amorphous indium zinc oxide with an atomic In:Zn ratio of 2:1, O atom (bonded to 2 In and 1 Zn; to 3 In and 1 Zn without the defect; 3.73 Å from the defect) at interstitial H (charge +1; as a hydroxyl; nearest metals Zn at 2.5 Å, In at 2.6 Å, In at 2.6 Å, Zn at 2.7 Å and In at 2.8 Å) | HSE06 on r2SCAN geometries (remark: such values missed their lab check; a learned potential made the glass) | ¹⁷O quadrupolar coupling constant C_Q 4.02 MHz
amorphous gallium zinc oxide with an atomic Ga:Zn ratio of 1:5, O atom (bonded to 2 Ga and 1 Zn; 3.05 Å from the defect) at an O vacancy holding one H (charge +1; as H on metal; the missing O was bonded to 1 Ga and 3 Zn; nearest metals Ga at 1.8 Å, Zn at 2.0 Å, Zn at 2.5 Å, Zn at 2.7 Å and Ga at 3.2 Å) | HSE06 on r2SCAN geometries (remark: such values missed their lab check; a learned potential made the glass) | ¹⁷O quadrupolar coupling constant C_Q 4.85 MHz
amorphous phase of In-Ga-Zn-O with 3:1:1 cation stoichiometry, O atom (bonded to 3 In; 2.90 Å from the defect) (the higher in coupling of 2 such) at interstitial H (charge -1; as H on metal; nearest metals In at 1.8 Å, In at 2.2 Å, In at 2.8 Å, Ga at 3.6 Å and In at 3.6 Å) | LAK on r2SCAN geometries (remark: such values missed their lab check; a learned potential made the glass; the structure isn't a minimum in HSE06; usually not the lowest form at this charge; includes a lasting rearrangement of the glass) | ¹⁷O quadrupolar coupling constant C_Q 4.21 MHz
amorphous phase of In-Ga-Zn-O with 4:1:1 cation stoichiometry, O atom (bonded to 3 In and 1 Zn; 3.10 Å from the defect) at an O vacancy (charge 0; the missing O was bonded to 4 In; nearest metals In at 1.8 Å, In at 2.1 Å, In at 2.2 Å, In at 2.8 Å and In at 3.5 Å) | HSE06 on r2SCAN geometries (remark: such values missed their lab check; a learned potential made the glass; includes a lasting rearrangement of the glass) | ¹⁷O quadrupolar coupling constant C_Q -2.81 MHz
amorphous phase of In-Ga-Zn-O with 3:1:2 cation stoichiometry, O atom (bonded to 2 In and 2 Zn; 3.16 Å from the defect) at interstitial H (charge +1; as a hydroxyl; nearest metals Zn at 2.5 Å, In at 2.5 Å, In at 2.8 Å, In at 2.9 Å and Ga at 2.9 Å) | DFT-r2SCAN (remark: such values missed their lab check; a learned potential made the glass) | ¹⁷O quadrupolar coupling constant C_Q -2.92 MHz | quadrupolar asymmetry parameter η<sub>Q</sub> 0.77
amorphous gallium zinc oxide with an atomic Ga:Zn ratio of 1:1, O atom (bonded to 2 Ga and 1 Zn at 1.81 to 1.98 Å), sample 3, generated by quenching, no defect introduced | LAK on r2SCAN geometries (remark: such values missed their lab check; a learned potential made the glass) | ¹⁷O quadrupolar coupling constant C_Q 4.77 MHz
amorphous indium zinc oxide with an atomic In:Zn ratio of 1:3, O atom (bonded to 1 In and 3 Zn; to 1 In and 4 Zn without the defect; 3.06 Å from the defect) at an O vacancy holding two H (charge +2; as one H on metal and a hydroxyl; the missing O was bonded to 1 In and 3 Zn; nearest metals In at 1.9 Å, Zn at 2.2 Å, Zn at 2.2 Å, Zn at 2.3 Å and In at 3.3 Å) | LAK on r2SCAN geometries (remark: such values missed their lab check; a learned potential made the glass) | ¹⁷O quadrupolar coupling constant C_Q 2.80 MHz
amorphous In-Ga oxide (In:Ga = 1:2), O atom (bonded to 3 Ga; to 4 Ga without the defect; 1.59 Å from the defect) at an O vacancy (charge 0; the missing O was bonded to 1 In and 2 Ga; nearest metals Ga at 1.7 Å, In at 1.8 Å, Ga at 2.4 Å, Ga at 3.4 Å and Ga at 3.4 Å) | LAK on r2SCAN geometries (remark: such values missed their lab check; a learned potential made the glass; it may ionize in a larger cell) | ¹⁷O quadrupolar coupling constant C_Q 5.21 MHz
non-crystalline Ga<sub>2</sub>O<sub>3</sub>, O atom (bonded to 3 Ga at 1.84 to 2.13 Å), sample 5, generated by quenching, no defect introduced | r2SCAN with semicore states (remark: such values missed their lab check; a learned potential made the glass) | ¹⁷O quadrupolar coupling constant C_Q 6.45 MHz
amorphous InGaZnO4 of low density (4.75 g/cm³), O atom (bonded to 2 In and 2 Zn; 3.70 Å from the defect) at interstitial H (charge +1; as a hydroxyl; nearest metals Ga at 2.4 Å, Zn at 2.6 Å, In at 2.7 Å, Ga at 3.2 Å and Zn at 3.3 Å) | HSE06 on r2SCAN geometries (remark: such values missed their lab check; a learned potential made the glass; includes a lasting rearrangement of the glass) | ¹⁷O quadrupolar coupling constant C_Q 2.26 MHz
amorphous phase of In-Ga-Zn-O with 2:1:2 cation stoichiometry, O atom (bonded to 2 In and 2 Zn; 3.37 Å from the defect) at an O vacancy holding one H (charge +1; as H on metal; the missing O was bonded to 1 Ga and 3 Zn; nearest metals Zn at 2.0 Å, Zn at 2.2 Å, Ga at 2.3 Å, Zn at 2.7 Å and Zn at 3.3 Å) | HSE06 on r2SCAN geometries (remark: such values missed their lab check; a learned potential made the glass) | ¹⁷O quadrupolar coupling constant C_Q -1.24 MHz
amorphous Ga-Zn oxide (Ga:Zn = 5:1), O atom (bonded to 3 Ga; 2.77 Å from the defect) at interstitial H (charge -1; as a hydroxyl; nearest metals Ga at 2.4 Å, Ga at 2.5 Å, Ga at 2.9 Å, Ga at 3.0 Å and Ga at 3.2 Å) | LAK on r2SCAN geometries (remark: such values missed their lab check; a learned potential made the glass; metals trap two of the electrons; includes a lasting rearrangement of the glass) | ¹⁷O quadrupolar coupling constant C_Q 4.66 MHz
amorphous gallium zinc oxide with an atomic Ga:Zn ratio of 1:2, O atom (bonded to 2 Ga and 1 Zn; 3.27 Å from the defect) at interstitial H (charge -1; as a hydroxyl; nearest metals Ga at 2.4 Å, Ga at 2.5 Å, Zn at 2.8 Å, Ga at 2.8 Å and Zn at 3.3 Å) | LAK on r2SCAN geometries (remark: such values missed their lab check; a learned potential made the glass; it may ionize in a larger cell; metals trap two of the electrons, and in HSE06 such forms are almost never as stable as charge +1; includes a lasting rearrangement of the glass) | ¹⁷O quadrupolar coupling constant C_Q 4.07 MHz
amorphous phase of In-Ga-Zn-O with 10:1:1 cation stoichiometry, O atom (bonded to 4 In at 2.09 to 2.30 Å), sample 7, generated by quenching, no defect introduced | LAK on r2SCAN geometries (remark: such values missed their lab check; a learned potential made the glass) | ¹⁷O quadrupolar coupling constant C_Q 2.33 MHz
amorphous phase of In-Ga-Zn-O with 1:2:1 cation stoichiometry, O atom (bonded to 2 Ga and 1 Zn at 1.83 to 1.90 Å), sample 7, generated by quenching, no defect introduced | r2SCAN with semicore states (remark: such values missed their lab check; a learned potential made the glass) | ¹⁷O quadrupolar coupling constant C_Q 5.84 MHz
amorphous phase of In-Ga-Zn-O with 2:3:1 cation stoichiometry, O atom (bonded to 1 In and 2 Ga; 2.79 Å from the defect) at an O vacancy holding two H (charge 0; as two H on metals; the missing O was bonded to 1 In, 2 Ga and 1 Zn; nearest metals Ga at 2.0 Å, Ga at 2.2 Å, In at 2.3 Å, Zn at 2.8 Å and Ga at 3.4 Å) | DFT-r2SCAN (remark: such values missed their lab check; a learned potential made the glass) | ¹⁷O quadrupolar coupling constant C_Q 6.14 MHz | quadrupolar asymmetry parameter η<sub>Q</sub> 0.40
amorphous phase of In-Ga-Zn-O with 1:4:1 cation stoichiometry, O atom (bonded to 2 In and 2 Ga; 3.48 Å from the defect) at interstitial H (charge -1; as a hydroxyl; nearest metals Ga at 2.3 Å, Ga at 2.5 Å, Ga at 2.5 Å, Ga at 2.9 Å and In at 3.3 Å) | DFT-r2SCAN (remark: such values missed their lab check; a learned potential made the glass; metals trap two of the electrons, and in HSE06 such forms are almost never as stable as charge +1; includes a lasting rearrangement of the glass) | ¹⁷O quadrupolar coupling constant C_Q 4.43 MHz | quadrupolar asymmetry parameter η<sub>Q</sub> 0.30
amorphous indium gallium oxide with an atomic In:Ga ratio of 1:5, O atom (bonded to 1 In and 2 Ga; to 2 Ga without the defect; 3.52 Å from the defect) at an O vacancy (charge 0; the missing O was bonded to 1 In and 2 Ga; nearest metals Ga at 1.4 Å, In at 2.0 Å, Ga at 2.7 Å, Ga at 2.9 Å and Ga at 3.3 Å) | LAK on r2SCAN geometries (remark: such values missed their lab check; a learned potential made the glass) | ¹⁷O quadrupolar coupling constant C_Q 5.07 MHz
amorphous In-Ga-Zn oxide (In:Ga:Zn = 3:2:1), O atom (bonded to 3 Ga; 3.33 Å from the defect) at an O vacancy (charge +2; the missing O was bonded to 2 In, 1 Ga and 1 Zn; nearest metals In at 2.3 Å, In at 2.3 Å, Ga at 2.3 Å, Zn at 2.4 Å and Ga at 3.6 Å) | LAK on r2SCAN geometries (remark: such values missed their lab check; a learned potential made the glass; includes a lasting rearrangement of the glass) | ¹⁷O quadrupolar coupling constant C_Q 4.69 MHz
amorphous In-Zn oxide (In:Zn = 1:5), O atom (bonded to 4 Zn; 3.76 Å from the defect) at interstitial H (charge +1; as a hydroxyl; nearest metals Zn at 2.3 Å, Zn at 2.4 Å, Zn at 2.6 Å, Zn at 2.7 Å and Zn at 2.8 Å) | DFT-r2SCAN (remark: such values missed their lab check; a learned potential made the glass; includes a lasting rearrangement of the glass) | ¹⁷O quadrupolar coupling constant C_Q -2.10 MHz | quadrupolar asymmetry parameter η<sub>Q</sub> 0.78
amorphous In-Ga-Zn oxide (In:Ga:Zn = 1:3:6), O atom (bonded to 2 Ga and 1 Zn; to 2 Ga and 2 Zn without the defect; 3.15 Å from the defect) at an O vacancy (charge +2; the missing O was bonded to 1 Ga and 3 Zn; nearest metals Zn at 2.0 Å, Zn at 2.0 Å, Ga at 2.2 Å, Zn at 2.8 Å and Ga at 3.0 Å) | DFT-r2SCAN (remark: such values missed their lab check; a learned potential made the glass; includes a lasting rearrangement of the glass) | ¹⁷O quadrupolar coupling constant C_Q 4.37 MHz | quadrupolar asymmetry parameter η<sub>Q</sub> 0.41
amorphous phase of In-Ga-Zn-O with 1:1:4 cation stoichiometry, O atom (bonded to 2 In and 2 Zn; 3.10 Å from the defect) at interstitial H (charge -1; as a hydroxyl; nearest metals Zn at 2.5 Å, In at 2.6 Å, Zn at 2.9 Å, In at 2.9 Å and Zn at 3.4 Å) | HSE06 on r2SCAN geometries (remark: such values missed their lab check; a learned potential made the glass; metals trap two of the electrons, and in HSE06 such forms are almost never as stable as charge +1; includes a lasting rearrangement of the glass) | ¹⁷O quadrupolar coupling constant C_Q 3.64 MHz
amorphous In-Ga oxide (In:Ga = 1:1), O atom (bonded to 3 In at 2.06 to 2.12 Å), defect-free, quenched sample 5 | r2SCAN with semicore states (remark: such values missed their lab check; a learned potential made the glass) | ¹⁷O quadrupolar coupling constant C_Q 5.49 MHz
amorphous phase of In-Ga-Zn-O with 2:1:3 cation stoichiometry, O atom (bonded to 2 In and 1 Zn at 1.96 to 2.15 Å), sample 7, generated by quenching, no defect introduced | LAK on r2SCAN geometries (remark: such values missed their lab check; a learned potential made the glass) | ¹⁷O quadrupolar coupling constant C_Q 3.27 MHz